{"formula": "freestanding 1T-HfS2 monolayer with one Ti adatom", "xc": "r2SCAN+rVV10+SOC", "remark": "depends on the cell's size; such values missed their lab check", "charge-state transition level (0/−) referenced to the VBM [eV]": 1.57, "charge-state transition level (0/−) under the CBM [eV]": 0.00, "vacuum-aligned ε(0/-1) [eV]": -5.08}
{"formula": "hexagonal lanthanum oxide", "case": "substitutional C on the La site (C_La), in its lowest form at each charge", "xc": "DD-r2SCAN", "remark": "the same atoms are lower as another defect; not checked against measurements", "charge-state transition level (+/3−) referenced to the VBM [eV]": 4.50, "∂(ε(+1/-3) − E_VBM)/∂P [meV/GPa]": 31, "pressure derivative of the (+1/-3) level depth below the conduction-band minimum [meV/GPa]": -28}